the D023 Al3Zr(114) / 4 atomic planes of hcp Ru(0001) / D023 Al3Zr(114) junction, listed from the bottom up, matched at 2:18:2 surface cells, strained by up to 3%, close-packed rows parallel, the two leads aligned
functional: DFT (r2SCAN)
remark: an idealized interface; a lower structure may exist
net Bader charge per unit area on the bottom Al3Zr layer: 10.8 e/nm²
Bader charge per area on the Ru (positive = electron loss): -21.5 e/nm²
net Bader charge per area σ_Bader of the upper Al3Zr: 10.8 e/nm²